First-principles data

According to r2SCAN with HSE06 band edges, a Na substitutional on Si in zircon-type ZrSiO4 (using elemental reference phases for the atomic chemical potentials) (remark: not converged with the cell's size; an unsure finite-size correction; not checked against measurements) has a formation energy with Fermi level in mid gap of 8.78 eV and a most stable charge with Fermi level in mid gap of -3 e.

At the r2SCAN+rVV10 with HSE06 band edges level, the F interstitial in cubic CdMg3Te4 in P-43m (ordered compound, μi set to the pure elements) (remark: a lower state may be missing; not checked against measurements) shows a formation energy with Fermi level in mid gap of -3.86 eV and a most stable charge with Fermi level in mid gap of -1 e.

According to r2SCAN+rVV10 with HSE06 band edges, the Mg interstitial in alpha-bismuth(III) selenide (using elemental reference phases for the atomic chemical potentials) (remark: a lower state may be missing; not checked against measurements) has a formation energy with Fermi level in mid gap of -2.05 eV and a most stable charge with Fermi level in mid gap of 2 e.

According to HSE06, B on P's site in Ga3AlP4 in P-43m (an ordered alloy, with the pure elements as reservoirs) (remark: not checked against measurements) has a formation energy with Fermi level in mid gap of 3.02 eV, a most stable charge with Fermi level in mid gap of -2 e, a formation energy with Fermi level at valence band top (charge -1) of 4.52 eV and a formation energy with Fermi level at valence band top (charge -2) of 5.31 eV.